Calculated properties

thermal ALD of Mo on Mo(110) from MoO2F2, then Zn(C2H5)2, doses: 10 Pa for 2 s then 100 Pa for 10 s, with 5 s purges
functional: a mean-field microkinetic model on r2SCAN+rVV10//rev-vdW-DF2 (worse than guessing on published processes)
remark: this model missed its lab check; saturation is unsure, as dense layers rebuild the surface; no growth of Mo, with solid C favoured; that may be false, as this functional puts deposition too far uphill
net GPC (Mo, 100 °C): 0.00 atoms/nm²
net GPC (Mo, 300 °C): 0.00 atoms/nm²

thermal ALD of Mo3Si on Si-terminated Mo3Si(110) from Mo((CH3)3CN)2(N(CH3)2)2, then SiH3CH3, doses: 10 Pa for 2 s then 100 Pa for 10 s, with 5 s purges
functional: a mean-field microkinetic model on RPBE//rev-vdW-DF2 (worse than guessing on published processes)
remark: this model missed its lab check; growth from the precursor alone may be false; the model has no sink for the precursor's carbon, so any that stays limits growth; saturation is unsure, as dense layers rebuild the surface; no growth of Mo3Si, with solid SiC favoured; that may be false, as this functional puts deposition too far uphill
net GPC (Mo, 200 °C): 0.00 atoms/nm²
net GPC (Si, 200 °C): 0.00 atoms/nm²
net GPC (Mo, 300 °C): 0.00 atoms/nm²
net GPC (Si, 300 °C): 0.00 atoms/nm²
net GPC (Mo, 400 °C): 0.00 atoms/nm²
net GPC (Si, 400 °C): 0.00 atoms/nm²

thermal ALD of MoSi2 on Si-terminated tetragonal MoSi2(112) from Mo(N(CH3)2)4, then Si3H8, doses: 10 Pa for 2 s then 100 Pa for 10 s, with 5 s purges
functional: a mean-field microkinetic model on r2SCAN+rVV10//rev-vdW-DF2 (worse than guessing on published processes)
remark: this model missed its lab check; growth from the precursor alone may be false; the model has no sink for the precursor's carbon, so any that stays limits growth; saturation is unsure, as dense layers rebuild the surface; unlimited, CVD-like growth from an endless supply of gas, with solid Si3N4 favoured
net GPC (Mo, 300 °C): 19 atoms/nm²
net GPC (Si, 300 °C): 37 atoms/nm²